First-principles data

compound	space group	method	result
VCu	P4/mmm	PBEsol+DMFT	max. long-lived d moment (PM state) 0.561 μ_B; maximum equal-time d-shell moment 2.010 μ_B; quasi-particle mass in units of the bare band mass 1.473
Li4Cu5	I4/mmm	MACE-MPA-0 (machine-learned potential)	elastic constant C44 40.19 GPa; Poisson's ratio ν_H in the Hill approximation 0.309; polycrystalline longitudinal sound velocity 4.371 km s⁻¹; polycrystalline transverse sound velocity 2.297 km s⁻¹; Θ_D (elastic) 326.2 K